{"compound": "an intermediate of the gas-phase ligand exchange PtF6 + SiCl4 → PtClF5 + SiCl3F", "system": "triplet, whose only reacting bonds are the old Pt-F and the new Si-F", "method": "ωB97X-D3(BJ)", "entropy minus the summed entropies of the isolated reactants, all at 1 bar and 298 K [J/(mol K)]": -106.5, "net charge of the first reactant fragment from Hirshfeld population analysis [e]": -0.31, "total spin population on the atoms of the first reactant": 1.00}
{"compound": "clean silicon (111) surface with its 2×2 adatom–rest-atom reconstruction", "system": "N atom (bonded to 2 C, and to Si of the surface) of intact adsorbed pyridine, coverage = 0.65/nm2", "method": "PBEsol ΔSCF on r²SCAN+rVV10 geometries", "remark": "not checked against measurements; the real surface's full reconstruction is left out", "ΔEB(N 1s) vs. N bonded to 2 C in the free pyridine molecule [eV]": -1.08}
{"compound": "amorphous indium gallium zinc oxide with an atomic ratio of In:Ga:Zn = 4:2:3", "system": "Ga atom (bonded to 4 O; 3.97 Å from the defect) at an O vacancy (charge +2; the missing O was bonded to 4 In; nearest metals In at 2.3 Å, In at 2.5 Å, In at 2.6 Å, Zn at 3.2 Å and In at 3.4 Å)", "method": "r²SCAN", "remark": "not checked against measurements; a learned potential made the glass; without the cell's charged background, about 0.2 eV higher per unit of positive charge; with the core hole its sign may differ", "Ga 1s binding energy shift without final-state effects, relative to the Ga average in the defect-free film [eV]": -0.06, "initial-state chemical shift of the Ga 1s XPS binding energy from the same atom's defect-free value [eV]": -0.18}
{"compound": "bare Ge(100), with buckled dimers (p(2×2))", "system": "band of the C-C stretch of CH3 bonded to C (mixed with the N-C stretch of CH2 bonded to C and N; the 3rd highest in wavenumber of 3 such; one mode per cell) at the reacting site after the step Hf(NEtMe)4 → Hf(NEtMe)3* + NEtMe*, 1.3 nm² cell", "method": "rev-vdW-DF2", "remark": "the product may have lower forms", "harmonic frequency [cm⁻¹]": 857}
{"compound": "Nb4N3", "space_group": "I4/mmm", "system": "Ti migration by the vacancy mechanism, on Nb's site, paired with a vacancy of Nb", "method": "PBEsol on r²SCAN geometries", "remark": "the same calculation in r2SCAN missed its lab check", "diffusion activation energy at constant vacancy concentration [eV]": 3.61}
{"compound": "a free-standing (011) film of 8 cation layers cut from polar orthorhombic (Pca21) HfO2", "system": "polar axis c, with 1 × (3 O replaced by 2 N) on each face per 37 Å² cell", "method": "HSE06 on r²SCAN+rVV10 geometries", "remark": "not checked against measurements; the k-mesh can miss a band edge", "electron affinity (EA) on the face with positive polarisation charge [eV]": 1.78, "E_vac − E_CBM at the negative polar face [eV]": 2.53}
{"compound": "a shorted capacitor of polar (Pca21) Hf0.5Zr0.5O2 (001) between W(110) electrodes", "system": "8 cation planes thick, ordered alloy, bcc W strained to fit the film, abrupt single-domain model, polarization counted from cubic fluorite, with 1/2 F added for each outermost cation at its top interface", "method": "TASK on r²SCAN+rVV10 geometries", "remark": "not checked against measurements", "interface-averaged electron Schottky barrier in the up-polarized state minus that in the down-polarized state [eV]": 0.19}
{"compound": "a bilayer of ZrSSe (S-Zr-Se from the bottom) on HfSe2 in AbC AbC stacking", "system": "sites lettered from the bottom, anions in capitals, strained to a common lattice", "method": "HSE06-D3(BJ) on r²SCAN+rVV10 geometries", "remark": "not checked against measurements", "electrostatic potential offset between vacuum plateaus (top minus bottom) [mV]": -60.2}
{"compound": "silanol-terminated SiO2 (α-cristobalite, (101) face) with 4.9 single ≡Si–OH sites per nm²", "system": "Si atom (in C5H14OSbSiTe; bonded to 3 C and Te) of the adsorbed product of the step O-Sb(OEt)2* + Te(SiMe3)2 → O-Sb(OEt)(Te(SiMe3))* + SiMe3(OEt) (earlier: Sb(OEt)3 binds at O-H and loses OEt as EtOH), coverage = 0.61/nm2", "method": "HSE06 ΔSCF on r²SCAN+rVV10 geometries", "remark": "its lab check passed, but had no case like this; the product may have lower forms; less sure, as electrons probably drifted into a level that the hole pulls down", "BE(Si 2p3/2) relative to E_vac of the surface prior to adsorption (single-line experimental calibration) [eV]": 106.02, "Si 2p3/2 core-level shift with respect to the substrate line [eV]": -2.68}
{"compound": "C on O's site with added H near the interface of amorphous SiO2 on amorphous InGaZnO4 (model 2)", "system": "1.9 Å from interface 1 on the amorphous InGaZnO4 side", "method": "TASK", "remark": "one site in one model; a metastable level in HSE06; the glass itself may hold the carrier; includes a wider rearrangement of the stack; its depth differs with its charge; the same calculation in HSE06 missed its lab check", "defect level (+3/+2) above EV of a-InGaZnO4 [eV]": 1.81}
{"compound": "thermal ALD of TiN on N/Ti-terminated TiN(100) from Ti(CH3)2Cp2, then N2H4", "system": "doses: 10 Pa for 2 s then 100 Pa for 10 s, with 5 s purges", "method": "a mean-field microkinetic model on rev-vdW-DF2 (worse than guessing on published processes)", "remark": "this model missed its lab check; the model lacks some of a nitride's states, so a lack of growth may be false; the model has no sink for the precursor's carbon, so any that stays limits growth; no sign that the precursor is stable; the precursor may go on decomposing, so the real window may end far lower; the film may be impure", "atomic layer deposition window, upper temperature (scanned 50–400 °C) [°C]": 400}
{"compound": "gas-phase silylation TaH3Cp2 + SiH4 → TaH3(SiH3)Cp + CpH", "method": "ωB97X-D3(BJ)", "ΔS‡(298 K, 1 bar) relative to separated reactants on the singlet surface [J/(mol K)]": -149.6, "ZPVE term in the enthalpy barrier for the singlet channel with respect to infinitely separated reactants [kJ mol⁻¹]": 10.7}
{"compound": "untwisted (0°) bilayer GaS under in-plane interlayer translation from AbbA BccB to AbbA CaaC", "system": "strain: -4% biaxial, stacking order: bottom → top, anions: uppercase", "method": "rev-vdW-DF2", "remark": "not checked against measurements; this method probably binds layers somewhat too strongly", "energy per unit area required to separate the layers [meV/Å^2]": 16.46, "barrier height along the sliding path [meV per unit cell]": 10.76, "area-normalised energy barrier to interlayer sliding [meV/Å^2]": 1.040}
{"compound": "2H-AlN", "system": "Ge–vacancy defect pair (Ge_{Al}–V_{N}), charge -1, spin 1/2, about Cs symmetry, nucleus: N with 3 Al at 1.87 to 1.90 Å and 1 Ge at 2.01 Å, 4.37 Å from the atom with the most spin, mean of 2 alike", "method": "HSE06", "remark": "this charge is never the stable one", "smallest-magnitude principal value of the ¹⁴N hyperfine tensor [MHz]": 9.68, "intermediate-magnitude principal value of the ¹⁴N hyperfine tensor [MHz]": 9.72, "largest-magnitude principal value of the ¹⁴N hyperfine tensor [MHz]": 13.1, "core spin-polarisation contribution to the ¹⁴N Fermi contact term [MHz]": -0.91}
{"compound": "zinc blende SiGe", "system": "P–P defect pair (P_{Ge}–P_{Si}), an ordered alloy, charge +1, spin 1/2, about C3v symmetry, nucleus: Si with 4 Ge at 2.39 to 2.40 Å, 3.87 Å from the atom with the most spin, mean of 3 alike", "method": "DD-PBE0 on HSE06 geometries", "Voronoi spin population of the atom [electrons]": 0.021}
{"compound": "vapor-phase conversion of RuF5 and CH3 into RuF4 and CH3F by an abstraction mechanism", "method": "PW6B95-D3(BJ)//ωB97X-D3(BJ)", "remark": "the same calculation in ωB97M-V missed its lab check on transition metals' reaction enthalpies", "H(products) − H(reactants) at 298 K [kJ mol⁻¹]": -216.4}
{"compound": "reaction ScBr3* + Si* → ScBr2* + SiBr* on Sc/Si-terminated ScSi(010) (axes c < a < b)", "method": "RPBE//rev-vdW-DF2", "reaction barrier referenced to the separately adsorbed reactants [eV]": 1.84}
{"compound": "anatase TiO2", "space_group": "I41/amd", "system": "Co on Ti's site, net spin 3 μB at charge +2 and 2 μB at charge +1, in a metastable form at charge +1", "method": "DD-r²SCAN", "remark": "the same atoms are lower as another defect; the spin is unsure", "mass-weighted displacement ΔQ between charge states +2 and +1 [amu^½ Å]": 1.58, "maximum atomic displacement between charge states +2 and +1 [Å]": 0.09}
{"compound": "bare tetragonal SrTiO3(001), TiO2-ended", "system": "ordered monolayer of the carboxylic acid C19H38O2 (R-COOH → RCOO* + H*, R = octadecyl, H* on a surface anion)", "method": "r²SCAN+rVV10 on rev-vdW-DF2 geometries", "remark": "this kind of calculation missed its lab check", "surface coverage giving the lowest energy per molecule, out of 3.3 and 4.95 [molecules/nm²]": 3.30}
{"compound": "P substituting for Co at the coincidence interface of Si-terminated CoSi2(111) with bcc Ta(110)", "system": "preferred site, one solute per 1.22 nm², interface cell of 5:8 surface cells, relative rotation 24.7°, strain applied to Ta 0.5% and -1.5%", "method": "r²SCAN", "remark": "an idealized interface, with no sites tried inside the Ta", "distance from the P solute to the nearest Si atom [Å]": 2.42, "distance from the P solute to the nearest Ta atom [Å]": 2.56, "net Bader charge of the P solute [e]": -1.17, "V_Vor(P solute) [Å3]": 15.1}
{"compound": "amorphous indium gallium zinc oxide with an atomic ratio of In:Ga:Zn = 1:3:2", "system": "O atom (bonded to 1 In and 3 Zn; to 1 In and 2 Zn without the defect; 3.41 Å from the defect) at an O vacancy (charge 0; the missing O was bonded to 1 In, 2 Ga and 1 Zn; nearest metals In at 1.6 Å, Ga at 2.0 Å, Zn at 2.1 Å, Ga at 2.2 Å and Zn at 3.6 Å)", "method": "LAK on r²SCAN geometries", "remark": "such values missed their lab check; a learned potential made the glass", "nuclear quadrupole coupling constant C_Q of ¹⁷O [MHz]": -2.39}
{"compound": "initially clean Mo(110) with 1.2 S atoms added per nm²", "system": "recoil ejection of S from the surface, outward normal impulse on an outermost sulfur atom bound to the surface via 4 molybdenum neighbors, recoil energy 6.759 eV, one trajectory in a 0.84 nm² simulation cell at 0 K", "method": "r²SCAN molecular dynamics", "maximum restoring force on the S atom [eV/Å]": 4.01, "vertical rise Δz of S at maximum force [Å]": 0.79, "off-normal flight angle at the point of S escape [deg]": 0, "surface-parallel component of the S kinetic energy at escape [eV]": 0.00, "slab KE as S clears the surface [eV]": 0.10, "maximum displacement magnitude among slab atoms when the S recoil has just cleared the surface [Å]": 0.25}
{"compound": "O on N's site with added H near the interface of Si3N4 on the polar faces of Al0.25Ga0.75N", "system": "in Al0.25Ga0.75N, 4.1 Å from the metal-polar Al0.25Ga0.75N(0001)/Si3N4 interface (no. 1)", "method": "TASK", "remark": "one site in one model; the passivant doesn't stay bonded at the defect; its depth differs with its charge; the same calculation in HSE06 missed its lab check", "+2/0 trap level above the Al0.25Ga0.75N valence band edge [eV]": 1.78}
{"compound": "gaseous IrCp(CO)(OH2)", "system": "name: aqua(carbonyl)(cyclopentadienyl)iridium", "method": "G0W0@ωB97X-D3(BJ)//ωB97X-D3(BJ)", "remark": "not checked against measurements", "binding energy of the occupied level numbered 1 from the HOMO, degenerate sets counted once [eV]": 6.3, "binding energy of the occupied level numbered 2 from the HOMO, degenerate sets counted once [eV]": 7.4, "binding energy of the occupied level numbered 3 from the HOMO, degenerate sets counted once [eV]": 8.3, "binding energy of the occupied level numbered 4 from the HOMO, degenerate sets counted once [eV]": 8.8, "binding energy of the occupied level numbered 5 from the HOMO, degenerate sets counted once [eV]": 9.7, "binding energy of the occupied level numbered 6 from the HOMO, degenerate sets counted once [eV]": 10.1}
{"compound": "initially bare wurtzite ZnO(10-10), after replacing 1.5 O per nm² by 2 Br each", "system": "1.34 nm² cell", "method": "RPBE//r²SCAN+rVV10", "remark": "a rebuilt layer, which a real surface needn't reach", "vacuum level shift relative to the unmodified surface, referenced to the electrostatic potential deep in the slab [eV]": 0.08}
{"compound": "non-crystalline In-Ga oxide of metal composition In:Ga = 3:1", "system": "In atom (bonded to 6 O; 3.74 Å from the defect) at interstitial H (charge -1; as H on metal; nearest metals In at 1.7 Å, In at 2.1 Å, In at 2.9 Å, Ga at 3.0 Å and In at 3.6 Å)", "method": "HSE06 on r²SCAN geometries", "remark": "such values missed their lab check, which had only other elements; a learned potential made the glass; usually not the lowest form at this charge; includes a lasting rearrangement of the glass", "QCC C_Q for In-115 [MHz]": -253}
{"compound": "a Si dangling bond (backed by three Si) with added SH near the interface of Al2O3 on Si(001)", "system": "0.9 Å into the Si from interface 1, the upper (001) face of Si against Al2O3", "method": "HSE06", "remark": "one site in one model; the site was built around H, so may be tight; a lower structure may be missing; the passivant also bonds to other atoms; not checked against measurements", "Eb (positive if bound) relative to an isolated SH radical at fixed charge 0 [eV]": 1.70, "E_bind (> 0 for bound) with respect to free SH•, EF at VBM(Si) [eV]": 1.65, "binding energy (positive if bound) relative to a free SH radical, Fermi level at mid-gap of Si [eV]": 1.70, "binding energy relative to an isolated SH radical (positive if bound), EF at the Si conduction-band minimum [eV]": 1.16}
{"compound": "*CH3F → *CH3 + *F over Rh(100)", "method": "r²SCAN+rVV10//rev-vdW-DF2", "remark": "the same calculation in rev-vdW-DF2 missed its lab check; a lower path, on which other bonds change too, may exist", "ETS − EIS, with the adsorbed reactant as initial state [eV]": 1.35, "apparent activation barrier, referenced to the gas-phase reactant [eV]": 0.99}
{"compound": "4H-SiC", "system": "interstitial Ti atom, 4H polytype, charge +2, 2 unpaired electrons", "method": "HSE06", "remark": "from a small supercell, whose images affect the defect strongly", "minimum principal value of the onsite force-constant tensor Φii of the titanium atom [eV/Å²]": 26.1, "on-site force constant of Ti along the intermediate principal axis [eV/Å²]": 30.6, "Ti self-force constant along the stiffest principal axis [eV/Å²]": 30.6}
{"compound": "polar orthorhombic (Pca21) HfO2 with Ho on 12.5% of the cation sites and compensating vacancies on 3.12% of the O sites", "system": "stress-free, one quasi-random Hf28Ho4O62 cell, uniform polarization reversal with the polar and spacer layers swapping roles", "method": "r²SCAN", "remark": "not checked against measurements", "activation barrier for ferroelectric switching [meV per formula unit]": 49.7, "total energy change on polarization reversal with the dopant configuration frozen [meV per formula unit]": 39.7, "spontaneous polarization Ps (half the switched charge along c) [μC cm⁻²]": 41.7}
{"compound": "Cu", "space_group": "No. 225", "system": "cleavage through a sheet of interstitial H in the (111) plane, Γ_H = 2.01 nm⁻² (1 per 9 primitive 2D cells), cell charge q = 0, cleaved between atomic planes spaced by 2.06 Å", "method": "r²SCAN+rVV10 on r²SCAN geometries", "segregation energy per H atom from the bulk to the relaxed fracture surface (negative for an embrittler) [eV]": -0.76, "relative change in relaxed cleavage energy compared with the pristine crystal [%]": -6.6}
{"compound": "MgZnO2", "space_group": "No. 26", "system": "Sb substitutional on Mg, chemically ordered alloy", "method": "r²SCAN with HSE06 band edges", "remark": "a further charge may be stable", "highest stable charge state [e]": 3, "lower limit of the stable charge states [e]": 1}